| compound | space group | system | functional | filled surface states above valence top [eV] | empty surface states below conduction bottom [eV] | tensile surface stress averaged over directions [N/m] |
|---|---|---|---|---|---|---|
| (100)-oriented HgBa₂S₃ surface | Pnma, no. 62 | Ba-terminated, with S (out of HgS), Ba, S, Hg (out of HgS) and S beneath | r2SCAN+rVV10 | 0.13 | 0.46 | -0.1 |